adsorbed CO2 on the Al/Cu-terminated (001) facet of the η2 phase of CuAl (lattice parameters a > c > b); rev-vdW-DF2 (remark: this method missed its lab check on binding energies); adsorption free energy in the harmonic approximation at 200 °C and 10 Pa: -0.36 eV; adsorption free energy in the harmonic approximation at 300 °C and 10 Pa: -0.10 eV; adsorption free energy in the harmonic approximation at 400 °C and 10 Pa: 0.15 eV
CH3C(CH3)NH on Al-terminated Ni2Al3(10-11); rev-vdW-DF2 (remark: this method missed its lab check on binding energies); adsorption free energy in the harmonic approximation at 200 °C and 10 Pa: -0.88 eV; adsorption free energy in the harmonic approximation at 300 °C and 10 Pa: -0.59 eV; adsorption free energy in the harmonic approximation at 400 °C and 10 Pa: -0.30 eV
H2O on Hf/N-terminated HfN(100); optB88-vdW//rev-vdW-DF2 (remark: the same calculation in rev-vdW-DF2 missed its lab check on binding energies); adsorption free energy in the harmonic approximation at 200 °C and 10 Pa: 0.24 eV; adsorption free energy in the harmonic approximation at 300 °C and 10 Pa: 0.45 eV; adsorption free energy in the harmonic approximation at 400 °C and 10 Pa: 0.66 eV
SiCl3N(CH3)2 adsorbed on Si-terminated HfSi(210) (axes b < c < a); rev-vdW-DF2 (remark: this method missed its lab check on binding energies); adsorption free energy in the harmonic approximation at 200 °C and 10 Pa: 0.53 eV; adsorption free energy in the harmonic approximation at 300 °C and 10 Pa: 0.82 eV; adsorption free energy in the harmonic approximation at 400 °C and 10 Pa: 1.10 eV
BF3 adsorbed on the Rh (100) facet; rev-vdW-DF2 (remark: this method missed its lab check on binding energies); adsorption free energy in the harmonic approximation at 200 °C and 10 Pa: 0.83 eV; adsorption free energy in the harmonic approximation at 300 °C and 10 Pa: 1.03 eV; adsorption free energy in the harmonic approximation at 400 °C and 10 Pa: 1.22 eV
Al(Me-amd)I2 adsorbed on Al/Cu-terminated θ-CuAl2(101), Me-amd: N,N'-dimethylacetamidinate; rev-vdW-DF2 (remark: this method missed its lab check on binding energies); adsorption free energy in the harmonic approximation at 200 °C and 10 Pa: -0.15 eV; adsorption free energy in the harmonic approximation at 300 °C and 10 Pa: 0.17 eV; adsorption free energy in the harmonic approximation at 400 °C and 10 Pa: 0.48 eV
Al(Me-amd)(C2H5)2 adsorbed on Al/Ni-terminated NiAl(110), Me-amd: N,N'-dimethylacetamidinate; optB88-vdW//rev-vdW-DF2 (remark: the same calculation in rev-vdW-DF2 missed its lab check on binding energies); adsorption free energy in the harmonic approximation at 200 °C and 10 Pa: 0.16 eV
Co(acac)3 adsorbed on Co/Si-terminated CoSi2(110), acac: acetylacetonate; optB88-vdW//rev-vdW-DF2 (remark: the same calculation in rev-vdW-DF2 missed its lab check on binding energies); adsorption free energy in the harmonic approximation at 200 °C and 10 Pa: -0.21 eV; adsorption free energy in the harmonic approximation at 300 °C and 10 Pa: 0.18 eV; adsorption free energy in the harmonic approximation at 400 °C and 10 Pa: 0.57 eV